compound & space group & method & incompressibility [GPa] & experimental value \\
\hline
WGa2 & Cmcm & HSE12s & 183 & - \\
Zn3Pd2Sc & P6/mmm & HSE & 115 & - \\
TiRhAg & C2/c & PET-OMat-S (machine-learned potential) & 153 & - \\
Ca2SrBaO2Se2 & P3m1 & GGA-PBEsol & 50 & - \\
Hf2YB6 & P6/mmm & GGA-PBEsol & 230 & - \\
Zn5Al3P4 & Cm & GGA-PBEsol & 80 & - \\
AgInSn2 & P4/mmm & HISS & 50 & - \\
AlHf4C2Se & P-6m2 & PET-OMAD-S (machine-learned potential) & 142 & - \\
Ca2TiSnO6 & Fm-3m & HISS & 199 & - \\
K2Ca2SbBi & P4mm & SevenNet-0 (machine-learned potential) & 16 & - \\
Ba2AuAs & R3m & GGA-PBEsol & 28 & - \\
Cu2MoTi3 & P4/mmm & PET-OMat-S (machine-learned potential) & 132 & - \\
MgAgCa2 & Amm2 & r²SCAN & 29 & - \\
CuIr2Y2 & Immm & HSE & 126 & - \\
AuAg2K3Cl6 & C2/m & GGA-PBEsol & 10 & - \\
Ti3Te5Se & P31m & rVV10 & 33 & - \\
AuIrS2 & R-3m & GGA-PBEsol & 134 & - \\
Ba2Cu3S5 & Cmmm & GGA-PBEsol & 54 & - \\
ZrTa2VSi2 & Cm & GGA-PBEsol & 189 & - \\
AlGa3In3Sb7 & R3m & SevenNet-l3i5 (machine-learned potential) & 32 & - \\
Hg2SnGeP4 & I-4 & PET-OMat-S (machine-learned potential) & 59 & - \\
Zn3HgMg2S6 & P3m1 & PET-OMat-S (machine-learned potential) & 59 & - \\
TaSiBi & P4/nmm & GGA-PBEsol & 128 & - \\
AlGa2AsS3 & Cm & GGA-PBEsol & 41 & - \\
Ag5Pt & Pmmm & GGA-PBEsol & 141 & - \\
antifluorite Mg2Ge & Fm-3m & GGA-PBEsol & 53 & bulk modulus 54.6 GPa (Voigt average from measured stiffnesses) \\
HfY2P3 & P-3m1 & PET-OMAD-S (machine-learned potential) & 104 & - \\
Sn2CaBaTe4 & P2/m & GGA-PBEsol & 40 & - \\
VTa2C2Si & I4mm & GGA-PBEsol & 212 & - \\
Ca2AlSbO6 & C2/m & SevenNet-0+D3(BJ) (machine-learned potential) & 159 & - \\
CuSnGe & F-43m & AM05 & 83 & - \\
In2LiAgSe4 & I-4 & PET-OMat-S (machine-learned potential) & 36 & - \\